Interstitial Ru in alpha-Al2O3 (space group R-3c) (charge 0, spin 1, about S6 symmetry, nucleus: Ru with 2 Al at 2.20 Å and 6 O at 2.22 Å, part of the defect and with the most spin) was studied in hybrid DFT (HSE06) (remark: transition-metal guests' couplings missed their lab check; the ground state is unsure; the orbital term is left out, and may be large), where its principal ¹⁰¹Ru hyperfine value (smallest in size) equals 112 MHz, its principal ¹⁰¹Ru hyperfine value (middle in size) equals 112 MHz, its principal ¹⁰¹Ru hyperfine value (largest in size) equals 129 MHz and its core-polarization part of the isotropic ¹⁰¹Ru hyperfine coupling equals 21.6 MHz.

the aqueous cleavage of the Si-O bond of Si(OH)3-OSiH3 (a cluster model of SiO2) by H3PO4 (6 further explicit waters, etchant at 1 mol/L, associative path) was studied in ωB97M-V/C-PCM//B3LYP-D4 (remark: this method missed its lab check), where its Gibbs energy barrier at 25 °C (largest rise from the reactants or any minimum reached first) equals 72.8 kJ/mol and its log10 of the Eyring rate per bond in s⁻¹ (25 °C, 1 mol/L of etchant) equals 0.0.

Ni at an interstitial site in AlGa₃P₄ (space group P-43m) (an ordered alloy) was studied in r2SCAN with HSE06 band edges (remark: a lower state may be missing), where its highest stable charge equals 1 e and its lowest stable charge equals 0.00 e.

Within r2SCAN+rVV10, polar orthorhombic (Pca21) Hf₀.₅Zr₀.₅O₂ with Al on 6.25% of the cation sites and W on 3.12% of the cation sites (stress-free, one quasi-random Zr15Hf14Al2WO64 cell, uniform polarization reversal with oxygen crossing the cation planes, through Pbcm) (remark: this method missed its lab check; real films switch at far lower fields) is found to have an intrinsic coercive field from the path's steepest slope (forward) of 14.5 MV/cm and an intrinsic coercive field from the path's steepest slope (backward) of 16.1 MV/cm.

Bi replacing N in V₂N (space group P-31m) (the lowest of the inequivalent sites, rich limits set by the pure elements or spontaneous vacancies, ignoring other compounds) was studied in RPBE on r2SCAN geometries (remark: not checked against measurements), where its solution energy (V-rich, Bi from bulk Bi) equals 7.57 eV and its solution energy (N-rich, Bi from bulk Bi) equals 10.12 eV.

ferroelectric t-BaTiO₃(001) (P4mm) between (001)-oriented chromium plates with no voltage across them (17 cation planes thick, ending in BaO, bcc Cr strained to fit the film, started as one domain, polarity named as it started) was studied in LDA on r2SCAN+rVV10 geometries (remark: the same calculation in HSE06 missed its lab check; the film split into two opposed domains, so its polarization and field are only means; carriers spilled into the film in r2SCAN+rVV10, so barriers and fields reflect a pinned band edge, not the interface; rough, as the potential in the film isn't linear), where its electron barrier (interface that the polarization points away from) equals -0.49 eV, its electron barrier (interface that the polarization points toward) equals -0.49 eV, its hole barrier (interface that the polarization points away from) equals 2.19 eV and its hole barrier (interface that the polarization points toward) equals 2.20 eV.

Ga at an interstitial site in Ta₂N (space group P-31m) was studied in RPBE on r2SCAN geometries (remark: not checked against measurements; it pushes an atom of N off its site), where its solution energy (against bulk Ga) equals 5.50 eV.

K replacing W in WN (space group Pm-3m) was studied in PBEsol on r2SCAN geometries (remark: not checked against measurements), where its solution energy (against bulk K and bulk W) equals 7.69 eV.

aqueous-phase Si–N bond scission by F⁻/NH₄⁺ in the SiN_x model cluster Si(OH)₂F-NHSiH₃ (3 further explicit waters, etchant at 1 mol/L, its parts already together, associative path) was studied in PBE0-D3(BJ)/SMD//B3LYP-D4 (remark: this method missed its lab check), where its Gibbs energy of the product complex relative to the separated reactants (25 °C) equals -22.6 kJ/mol.

an O vacancy near the interface of orthorhombic Hf0.5Zr0.5O2(100) on amorphous Al2O3 (4.6 Å into the orthorhombic Hf0.5Zr0.5O2 from interface 2, at a site bonded to 1 Hf + 2 Zr, Fermi level at the VBM of orthorhombic Hf0.5Zr0.5O2, against O2 molecules) was studied in HISS (remark: one site in one model; not checked against measurements), where its formation energy (charge +2) equals -2.00 eV, its formation energy (charge +1) equals 2.18 eV, its formation energy (charge 0) equals 6.92 eV, its formation energy (charge -1) equals 12.91 eV and its formation energy (charge -2) equals 18.74 eV.

Within rev-vdW-DF2, the reaction 2 Ni(CH2CHCH2)Cp(g) + 101/14 Al(CH3)3(g) → Ni2Al3(s) + 2 Al(CH3)2Cp(g) + 31/14 AlCp(g) + 11/14 H2(g) + 88/7 CH4(g) (remark: this method missed its lab check, putting depositions too far uphill) is found to have an electronic reaction energy of -8.26 eV, a reaction free energy with each gas at 1 bar (200 °C) of -11.22 eV, a reaction free energy with each gas at 1 bar (300 °C) of -11.82 eV and a reaction free energy with each gas at 1 bar (400 °C) of -12.39 eV.

Within DFT (r2SCAN), an Al–C defect pair (Al_{C}–Cᵢ) in C (space group Fd-3m) (charge -2, Cs symmetry, local vibrational mode: the 3rd highest of 5 found about its light atoms, mostly of atoms other than the defect's C) (remark: the defect has a further local mode, which wasn't calculated) is found to have a share of the mode's kinetic energy (on a C 1.39 Å from the defect's C) of 0.42, a share of the mode's kinetic energy (on a nearby C, the highest in share of 4 such) of 0.23, a share of the mode's kinetic energy (on a nearby C, the 2nd highest in share of 4 such) of 0.15, a share of the mode's kinetic energy (on a C 1.32 Å from the defect's C) of 0.09, a share of the mode's kinetic energy (on a nearby C, the 3rd highest in share of 4 such) of 0.03 and a share of the mode's kinetic energy (on a nearby C, the 4th highest in share of 4 such) of 0.03.

Within hybrid DFT (HSE06), Ni replacing Ti in anatase TiO₂ (space group I4₁/amd) (charge +1, spin 1/2, about Cs symmetry, nucleus: Ti with 6 O at 1.87 to 2.39 Å, 2.39 Å from the atom with the most spin) (remark: hardly checked against measurements for such a metal; a lower, rearranged state exists) is found to have an isotropic ⁴⁷Ti hyperfine coupling a of 1.28 MHz and an axial ⁴⁷Ti hyperfine coupling b (A∥ = a + 2b) of 0.02 MHz.

Within transition-state theory on r2SCAN+rVV10, a single Pd adatom at an A step (with a square microfacet) of Cu(111) (remark: this method missed its lab check on barriers) is found to have a rate per path of hopping along the step's foot (25 °C) of 970000 s⁻¹, a rate per path of hopping along the step's foot (100 °C) of 2e+07 s⁻¹, a rate per path of hopping along the step's foot (250 °C) of 6.1e+08 s⁻¹ and a rate per path of hopping along the step's foot (400 °C) of 4.1e+09 s⁻¹.

Within HSE06 on r2SCAN geometries, a Ga atom (neighbours O at 1.84, 1.86 and 1.92 Å; H at 1.57 Å; nearest metal Ga at 3.25 Å; 1.57 Å from the defect) at an O vacancy holding one H (charge 0; as H on metal; the missing O was bonded to 3 In and 1 Ga; nearest metals Ga at 2.1 Å, In at 2.5 Å, In at 2.7 Å, In at 3.2 Å and In at 3.2 Å) in amorphous In-Ga mixed oxide with a molar In-to-Ga ratio of 1:1 (remark: not checked against measurements; a learned potential made the glass; this method's Ga and In couplings were 30 to 70% too small in two measured radicals; the isotropic part lacks core polarization; this form is never the stable one in HSE06) is found to have an isotropic ⁶⁹Ga hyperfine coupling of 99.0 MHz, a principal ⁶⁹Ga hyperfine value (smallest in size) of 94.0 MHz, a principal ⁶⁹Ga hyperfine value (middle in size) of 94.0 MHz and a principal ⁶⁹Ga hyperfine value (largest in size) of 111 MHz.

Within PBEsol ΔSCF on r2SCAN+rVV10 geometries, a C atom (bonded to 2 H, O and C; one of 3 alike) of intact adsorbed (3-aminopropyl)triethoxysilane on hydroxylated monoclinic ZrO2(-111), with 4.5 bridging OH per nm² (coverage 0.75 per nm²) (remark: its lab check passed, but had no case like this; a bond of the surface opens) is found to have a core-level C 1s binding energy (from the vacuum level of the adsorbate-free surface, calibrated to one measured line) of 291.60 eV.

Hg on Si's site in zinc-blende SiGe (space group F-43m) (an ordered alloy, charge +1, spin 3/2, about Td symmetry, nucleus: Hg with 4 Ge at 2.59 to 2.60 Å, part of the defect and with the most spin) was studied in DD-PBE0 on HSE06 geometries (remark: the ground state is unsure; probably depends on the cell's size; sensitive to the k-mesh; the isotropic part lacks core polarization), where its isotropic ¹⁹⁹Hg hyperfine coupling a equals -281 MHz and its axial ¹⁹⁹Hg hyperfine coupling b (A∥ = a + 2b) equals 0.00 MHz.

Within hybrid DFT (HSE06), a Ga–Ta defect pair (Ga_{Hf}–Ta_{Hf}) in ZrHfO₄ (space group Pc) (polar orthorhombic phase, Hf and Zr in alternate (001) planes, charge +1, spin 1/2, about C1 symmetry, nucleus: O with 2 Hf at 2.03 to 2.23 Å and 1 Zr at 2.15 Å, 2.61 Å from the atom with the most spin) (remark: a lower, rearranged state exists) is found to have a principal ¹⁷O hyperfine value (smallest in size) of -1.35 MHz, a principal ¹⁷O hyperfine value (middle in size) of -1.65 MHz, a principal ¹⁷O hyperfine value (largest in size) of -41.9 MHz and a core-polarization part of the isotropic ¹⁷O hyperfine coupling of 11.3 MHz.

the reaction Ir(acac)3* → Ir(acac)2* + acac* on Ir(111) precovered with 3.7 CO per nm² (1.61 nm² cell, acac: acetylacetonate) was studied in harmonic transition-state theory on RPBE//rev-vdW-DF2 (remark: any barrier to entering the layer is left out; DFT didn't follow the whole path; may be too fast, as any rise to the separated fragments isn't counted), where its log10 of the reaction probability per collision from the gas (300 °C, if the layer doesn't block it) equals -47.6.

Within rev-vdW-DF2, the dissociation of adsorbed MoO₂Br₂ into adsorbed MoOBr₂ and O on Si-precovered Mo(110) (10.7 Si atoms per nm²) (1.12 nm² cell) is found to have a Mo-O distance in the transition state (breaking bond) of 2.44 Å, a magnitude of the transition state's imaginary frequency (rigid slab) of 126 cm-1, a net Bader charge on the adsorbate in the transition state of -2.82 e and a zero-point correction to the forward barrier of -0.01 eV.

Within HISS, substitutional Cl on the O site in amorphous In-Ga-O (In:Ga = 3:1) (remark: a learned potential made the glass; not checked against measurements; the sites that gave a value needn't be typical; some of the neutral vacancies are shallow in r2SCAN, and may ionise in a larger cell) is found to have a standard deviation over sites of the Fermi level, counted upwards from the conduction band minimum, at which the ion takes two electrons and parts into a neutral O vacancy and a distant ion (charge +1) of 0.35 eV.

Within HSE06-D3(BJ)//r2SCAN+rVV10, the etch step (*Ge)2(*GeBr)GeBr + H2O(g) → (*Ge)2GeBr(OH) + *GeHBr (H2O breaking the Ge-Ge dimer bond) on (2×1)-reconstructed Ge(100) surface with each dimer atom capped by a single Br (1.28 nm² cell) (remark: r2SCAN+rVV10 missed its lab check on barriers) is found to have an activation barrier (from the adsorbed state) of 1.89 eV, a transition-state energy (relative to the separated reactants) of 1.46 eV, a reverse barrier of 0.31 eV and an overall barrier (largest rise from any state to a later one) of 1.89 eV.

Within r2SCAN+rVV10, the etch step (*O)2SiF2 + HCl(g) + NH3(g) → (*O)SiClF2 + *OH + NH3(g) (HCl breaking the Si-O back bond, with NH3 as the proton's relay) on α-quartz SiO₂(0001) surface with 9.7 geminal OH groups per nm² (1.44 nm² cell) (remark: this method missed its lab check on barriers; a higher saddle may lie on the way; a proton is already shared or passed in the adsorbed state; the saddle covers only a later part of the step) is found to have an activation barrier (from the adsorbed state) of 1.81 eV.

Within r2SCAN+rVV10, a 5-atom Zn cluster on bare Si(100), with buckled dimers (p(2×2)) (lowest flat-lying form) is found to have a shortest Zn-Zn distance within the cluster of 2.51 Å, a shortest distance to a surface Si atom of 2.36 Å, a net Bader charge on the cluster of 0.88 e, a net Hirshfeld spin moment on the cluster of 0.0 μB and an adhesion energy against the free cluster frozen in this shape (positive if bound) of 7.94 eV.